Computed values

formula & symmetry & functional & cell volume per atom [A^3/atom] \\
\hline
tetragonal tungsten bronze Sr3Nb5O15 & - & r2SCAN & 13 \\
hexagonal Mn3Ge & P6_3/mmc & r2SCAN & 14 \\